According to r2SCAN+rVV10, Ag3 Te4 V1 (#215) has a volume per atom of 32 A^3/atom. At the r²SCAN level, Ge2 Ni2 Pd1 (#129) shows a volume per atom of 15 A^3/atom. According to r²SCAN, RhAuSn3 (R3m) has a volume per atom of 23 A^3/atom. At the r²SCAN level, Hf1 O8 Zr3 (#115) shows a volume per atom of 14 A^3/atom. According to r2SCAN+rVV10, K3AsO3 (P213) has a volume per atom of 19 A^3/atom. According to r²SCAN, SrGeF6 (R-3) has a volume per atom of 12 A^3/atom. At the r²SCAN level, Eu1 O48 V16 Zn7 (#12) shows a volume per atom of 11 A^3/atom. At the r²SCAN level, Ba3 N4 W1 (#61) shows a volume per atom of 22 A^3/atom. According to PBEsol, B3 Hf3 Sn2 (#187) has a volume per atom of 15 A^3/atom. According to r²SCAN, W9Au3C8 (P-6m2) has a volume per atom of 12 A^3/atom. At the HSE06 level, Sr2Si3O8 (P21/c) shows a volume per atom of 15 A^3/atom. According to r²SCAN, In2 La1 Pd5 (#139) has a volume per atom of 18 A^3/atom. According to PBEsol, Hf1 Pd2 Zr2 (#129) has a volume per atom of 19 A^3/atom. According to r²SCAN, Ba4 Nb12 O19 (#65) has a volume per atom of 13 A^3/atom. At the r²SCAN level, Al5 Na4 Pt4 (#139) shows a volume per atom of 23 A^3/atom. According to r²SCAN, Cu3Ge (Cmcm) has a volume per atom of 12 A^3/atom. According to r²SCAN, Au1 B1 Ge31 Ni26 Pt5 (#6) has a volume per atom of 14 A^3/atom. According to r²SCAN, Re2B (I4/mcm) has a volume per atom of 11 A^3/atom. According to r2SCAN+rVV10, Rh2Se3 (Pbcn) has a volume per atom of 18 A^3/atom. According to r2SCAN+U, CsCu3Co4Ge2O12 (C2/m) has a volume per atom of 12 A^3/atom. According to r²SCAN, Co5 Ni3 Te16 (#10) has a volume per atom of 23 A^3/atom. At the r²SCAN level, C4 Si3 Ti1 (#160) shows a volume per atom of 10 A^3/atom. At the r²SCAN level, Al3 B16 Hf11 (#187) shows a volume per atom of 12 A^3/atom. At the r²SCAN level, Ir1 O6 Sn2 (#51) shows a volume per atom of 12 A^3/atom. At the r2SCAN+rVV10 level, Cs1 O4 Tc1 (#62) shows a volume per atom of 19 A^3/atom. At the r2SCAN+U+rVV10 level, Ge1 Mn2 O12 Si4 (#1) shows a volume per atom of 12 A^3/atom. According to HSE06, Be1 O9 Si4 (#5) has a volume per atom of 12 A^3/atom. At the r²SCAN level, NiIr3Zn4 (Im-3m) shows a volume per atom of 13 A^3/atom. According to HSE06, Ca7 Cu8 O16 Zn1 (#99) has a volume per atom of 12 A^3/atom. According to r2SCAN+rVV10, Ge2 Ni2 Sr1 (#139) (NSP calculation) has a volume per atom of 18 A^3/atom. According to r²SCAN, CaNiSn (Pnma) has a volume per atom of 21 A^3/atom. According to r2SCAN+rVV10, Cs2GeSe3 (Cmce) has a volume per atom of 42 A^3/atom.